First-principles data

## Pb$_{4}$PoTe$_{3}$ (space group Pm$\bar{3}$m)
HSE06 results
remark: without spin-orbit coupling
calculated band gap: 0.69 eV

## KSrNi$_{2}$H$_{6}$(110) surface (space group Fm$\bar{3}$m)
r2SCAN results
work function: 3.04 eV

## CaLa$_{3}$Te$_{4}$ (space group Pm$\bar{3}$m)
r²SCAN+rVV10 results
density: 6.01 g/cm³
energy above competing phases: 25 meV/atom
cohesive energy: 4.95 eV/atom
states at Fermi level: 0.51 per eV per atom

## Ni$_{2}$Al (space group Fm$\bar{3}$m)
PBEsol results
magnetic moment: 0.00 μB per atom

## PaOs3B (space group Pm-3m), (221) surface
r²SCAN+rVV10 results
work function: 4.52 eV

## LiPdAs (space group P6$_{3}$/mmc)
r2SCAN results
bulk modulus: 97 GPa

## Ir$_{3}$Ge$_{2}$Te(100) surface (space group P2$_{1}$/c)
r²SCAN+rVV10 results
work function: 4.78 eV

## CoNiBe$_{2}$ (space group P4/mmm)
r2SCAN results
resistivity at 300 K of a square wire 8 nm wide in r2SCAN, with any correction for spin-orbit coupling: 15.1 μΩ cm
Drude lifetime of the electrons at 300 K in r2SCAN, with any correction for spin-orbit coupling: 31.3 fs
phonon-limited resistivity at 77 K by Ziman's formula in r2SCAN, with any correction for spin-orbit coupling: 0.40 μΩ cm
plasma energy in r2SCAN, with any correction for spin-orbit coupling: 5.62 eV
rise of the phonon-limited resistivity with temperature at 300 K in r2SCAN, with any correction for spin-orbit coupling: 0.435 % per K
ratio of the highest to the lowest resistivity by direction in r2SCAN, with any correction for spin-orbit coupling: 1.36

## Na3LiBe2F8 (space group P21/c)
r2SCAN results
remark: without LO-TO splitting
highest zone-center phonon: 921 cm⁻¹

## K2ZnGeS4 (space group C2/c), temperature: 300
Boltzmann equation in r²SCAN results
mean width of the phonons, as a share of their frequency, at 300 K by the Boltzmann equation in r2SCAN: 9.90 %

## Ru$_{7}$B$_{3}$ (space group P6$_{3}$mc)
r2SCAN results
mean linear thermal expansion at 300 K in the full quasi-harmonic approximation by r2SCAN: 6.5 10⁻⁶/K
share of the positive part of the expansion at 300 K that modes with a negative Grüneisen parameter cancel, by r2SCAN: 0.00 %
mismatch between 8 × 10⁻⁶/K and the mean linear thermal expansion from 300 to 1000 K by r2SCAN: 0.9 10⁻⁶/K

## BaZn$_{2}$Ga$_{2}$ (space group I4/mmm)
PBEsol results
volume: 21.2 Å³ per atom

## GaP
r2SCAN results
density: 4.13 g/cm³
energy above competing phases: -459 meV/atom
cohesive energy: 3.64 eV/atom
expt.: density 4.1297 g/cm³ (single crystal, 300 K), cohesive energy 697 kJ/mol (heats of formation)

## YScFe$_{4}$ (space group F$\bar{4}$3m)
r2SCAN results
magnetic moment: 1.19 μB per atom

## Ir2B (space group P42/mnm)
HSE06 results
volume: 12.3 Å³ per atom

## WSeS(10$\bar{1}$4) surface (space group P$\bar{6}$m2)
r²SCAN+rVV10 results
remark: may be polar
surface energy: 1.25 J/m²

## CaGa2Te2S2 (space group R-3m)
HSE06+D3 results
magnetic moment: 0.00 μB per atom

## La$_{6}$CuCd (space group P$\bar{6}$)
r2SCAN results
density: 6.69 g/cm³
energy above competing phases: 39 meV/atom
cohesive energy: 3.67 eV/atom
states at Fermi level: 0.97 per eV per atom

## Ag2ZnSnS4 (space group I-4), temperature: 300
Boltzmann equation in PET-MAD, on a structure that the potential relaxed and DFT didn't results
mean lattice thermal conductivity at 300 K by the Boltzmann equation in a learned potential: 0.76 W/(m K)
lattice thermal conductivity in its best direction at 300 K by the Boltzmann equation in a learned potential: 0.79 W/(m K)
lattice thermal conductivity in its worst direction at 300 K by the Boltzmann equation in a learned potential: 0.70 W/(m K)
ratio of the best direction's lattice thermal conductivity to the worst's at 300 K by the Boltzmann equation in a learned potential: 1.13
mean lattice thermal conductivity with one isotope of each element at 300 K by the Boltzmann equation in a learned potential: 0.76 W/(m K)
mean width of the phonons, as a share of their frequency, at 300 K by the Boltzmann equation in a learned potential: 4.37 %

## Zr$_{2}$Co$_{2}$SnTe (space group Pmc2$_{1}$)
r²SCAN+rVV10 results
formation energy: -0.44 eV per atom

## LiSr2ScB4O10 (space group P21/c)
HSE06 results
calculated band gap: 6.76 eV

## Ge$_{3}$Sb$_{4}$Te$_{3}$ (space group R3m)
r²SCAN+rVV10 results
formation energy: -0.02 eV per atom

## NaCl-type YTe, anion: Te
r²SCAN+rVV10 results
energy of hydrolysis to H2Te: -0.22 eV per H₂O

## WP (space group P6$_{3}$/mmc)
r2SCAN results
magnetic moment: 0.00 μB per atom